First-principles data

CH3NH2(ads) → CH3(ads) + NH2(ads) on Ru(10-11); harmonic transition-state theory on rev-vdW-DF2 (remark: this method missed its lab check on barriers); log10 of the forward rate constant in s⁻¹ (200 °C): -3.4; log10 of the forward rate constant in s⁻¹ (300 °C): -0.5; log10 of the forward rate constant in s⁻¹ (400 °C): 1.5; log10 of the backward rate constant in s⁻¹ (300 °C, per site at unit coverages): -8.4; log10 of the reaction probability per collision from the gas (300 °C): -5.1